1. Hf(N(CH3)2)2(NH2)Cp adsorbed on Hf/N-terminated HfN(100): r2SCAN+rVV10//rev-vdW-DF2 (remark: the same calculation in rev-vdW-DF2 missed its lab check) formation energy taking Hf(s), CH4(g), NH3(g) and H2(g) as the reference states 4.10 eV
2. atomic H adsorbed on Ru(10-15) precovered with 1.8 dmbd per nm², 1.69 nm² cell, dmbd: 2,3-dimethylbutadiene: optB88-vdW//rev-vdW-DF2 (remark: the same calculation in rev-vdW-DF2 missed its lab check on clean surfaces) formation energy with H2(g) as the reference state -0.59 eV
3. V_Si near the interface of Hf0.5Zr0.5O2/SiO2 on Si(001), 1.7 Å deep on the Si side of interface 1, upper Si(001)/SiO2, 4-fold Si-bonded site, Fermi level at the valence-band maximum of Si, relative to Si: r2SCAN (remark: one site in one model; a nearby site is lower; a lower state of another sort isn't counted; includes a wider rearrangement of the stack; not converged with the cell's size; not checked against measurements) E_form(q = -2) 5.18 eV
4. Mo_Si near the amorphous SiO2/MoS2 monolayer heterointerface, 6.9 Å into the amorphous SiO2 from interface 2, at a site bonded to 4 O, Fermi level at the VBM of monolayer MoS2, against bcc Mo and Si: HISS (remark: one site in one model; a hybrid's energy for a metal is a doubtful reference; not checked against measurements) E_form(q = +1) 4.33 eV, E_form(q = 0) 4.67 eV
5. CC(C)O/Ir(100) adsorption system: r2SCAN+rVV10//rev-vdW-DF2 (remark: the same calculation in rev-vdW-DF2 missed its lab check) ΔEf (vs. CH4(g), H2O(g), H2(g)) 4.93 eV
6. interstitial In near the a-SiO2/a-InGaZnO4 interface (model 2), 3.7 Å into the amorphous SiO2 from interface 2, bonded to 4 O at charge +3, bonded to 1 O at charge +1, Fermi level at the VBM of amorphous InGaZnO4, against tetragonal In: r2SCAN (remark: one site in one model; includes a wider rearrangement of the stack; not converged with the cell's size; not checked against measurements) E_form(q = +2) -3.56 eV
7. In interstitial near the amorphous Al2O3/amorphous InGaZn4O7 interface, 4.5 Å into the amorphous Al2O3 from interface 2, bonded to 6 O at charge +3, bonded to 1 Al + 1 O at charge +1, Fermi level at the VBM of amorphous InGaZn4O7, against tetragonal In: HSE06 (remark: one site in one model; a hybrid's energy for a metal is a doubtful reference; not checked against measurements) E_form(q = +3) -6.53 eV, E_form(q = +2) -2.87 eV, E_form(q = +1) -0.29 eV
8. interstitial H near the HfO2/Ge(001) interface, 3.8 Å into the amorphous HfO2 from interface 1, the upper (001) face of Ge against HfO2, bonded to 1 O at charge +1, bonded to 3 Hf at charge -1, Fermi level at the VBM of Ge, against H2 molecules: r2SCAN (remark: one site in one model; includes a wider rearrangement of the stack; its depth differs with its charge; not checked against measurements) E_form(q = +1) -0.59 eV
9. Ni(CH3C(CH2)CH3) on the Al-terminated NiAl(100) surface: optB88-vdW//rev-vdW-DF2 (remark: the same calculation in rev-vdW-DF2 missed its lab check) ΔEf (vs. Ni(s), CH4(g), H2(g)) 1.43 eV
10. CH2OH on Rh(211) in the presence of preadsorbed Cp (1.7 × 10¹⁴ cm⁻²), surface cell area 1.78 nm²: r2SCAN+rVV10//rev-vdW-DF2 (remark: the same calculation in rev-vdW-DF2 missed its lab check on clean surfaces; the search may have missed a lower arrangement of the layer; the slab's lower magnetic state isn't used) ΔEf (vs. CH4(g), H2O(g), H2(g)) 0.64 eV
11. Hf(CH3O)(MeCp) adsorbed on Si-terminated HfSi(210) (axes b < c < a): optB88-vdW//rev-vdW-DF2 (remark: the same calculation in rev-vdW-DF2 missed its lab check) formation energy taking Hf(s), CH4(g), H2O(g) and H2(g) as the reference states 3.26 eV
12. interstitial O in amorphous Ga-Zn oxide (Ga:Zn = 2:1), at a site where it rests at charge 0 as a peroxide ion, with O bonded to Ga at 1.96 Å, Zn at 2.02 Å, and O bonded to Zn at 1.98 Å, Ga at 1.98 Å, Fermi level at the conduction band minimum, against ½O2: DD-PBE0 (remark: a learned potential made the glass; not checked against measurements, and a related check on crystals missed; one site in one model; includes a lasting rearrangement of the glass) E_form, charge state -2 -3.30 eV
13. Cl on O's site in amorphous In-Zn oxide (In:Zn = 1:5), at an O site originally bonded to In at 2.04 Å, In at 2.08 Å, In at 2.13 Å, Fermi level at the conduction band minimum, against ½Cl2 and ½O2: HSE06 (remark: a learned potential made the glass; not checked against measurements; one site in one model) E_form, charge state +1 1.01 eV
14. interstitial oxygen close to the interface of o-Hf0.5Zr0.5O2(100) with amorphous SiO2, 1.0 Å into the amorphous SiO2 from interface 2, bonded to 1 O at charge +2, bonded to 1 Hf + 1 Si at charge -2, Fermi level at the VBM of orthorhombic Hf0.5Zr0.5O2, against O2 molecules: HSE06 (remark: one site in one model; includes a wider rearrangement of the stack; not checked against measurements) E_form(q = +1) -1.83 eV
15. N on O's site near the interface of amorphous HfO2 on amorphous InGaZn4O7, 0.7 Å into the amorphous HfO2 from interface 2, at a site bonded to 3 Hf, Fermi level at the VBM of amorphous InGaZn4O7, against N2 molecules and O2 molecules: HSE06 (remark: one site in one model; not checked against measurements) E_form(q = 0) 5.34 eV, E_form(q = -1) 7.44 eV
16. N(CH3)2-precovered Mo(321) (3.6 N(CH3)2 per nm²) with adsorbed OH, surface cell area 1.11 nm²: r2SCAN+rVV10//rev-vdW-DF2 (remark: the same calculation in rev-vdW-DF2 missed its lab check on clean surfaces) E_form using H2O gas and H2 gas as references -1.75 eV, change in adsorption energy relative to the clean surface (positive = weaker binding) 0.24 eV